First-principles data

compound & space group & method & result \\
\hline
Li₃Y₂ScTe₆ & C2/m & r2SCAN+rVV10 shifted to the HSE06 gap & refractive index n (λ → ∞) 2.80; ion-clamped dielectric constant 7.87; refractive index at a wavelength of 589 nm 3.29; double refraction at long wavelengths 0.154; birefringence (λ = 589 nm) 0.356; direct optical absorption onset E_onset at 1 μm⁻¹ 2.33 eV \\
CsUS3 & Pm-3m & r2SCAN+rVV10 shifted to the HSE06 gap & refractive index n (λ → ∞) 2.84; ion-clamped dielectric constant 8.06; refractive index at a wavelength of 589 nm 2.78; direct optical absorption onset E_onset at 1 μm⁻¹ 1.54 eV; theoretical optical absorption onset relative to E_g 0.00 eV; direct optical absorption onset E_onset at 10 μm⁻¹ 1.67 eV \\
SrNb(PO₄)₂ & C2/m & r2SCAN shifted to the HSE06 gap & refractive index n (λ → ∞) 1.74; ion-clamped dielectric constant 3.02; refractive index at a wavelength of 589 nm 1.77; double refraction at long wavelengths 0.061; birefringence (λ = 589 nm) 0.076; direct optical absorption onset E_onset at 1 μm⁻¹ 2.44 eV \\
C₁₃H₁₄N₂O₂ & P1̄ & r2SCAN+rVV10 shifted to the HSE06 gap & refractive index n (λ → ∞) 1.83; ion-clamped dielectric constant 3.35; refractive index at a wavelength of 589 nm 1.96; double refraction at long wavelengths 0.583; birefringence (λ = 589 nm) 0.829; direct optical absorption onset E_onset at 1 μm⁻¹ 2.60 eV \\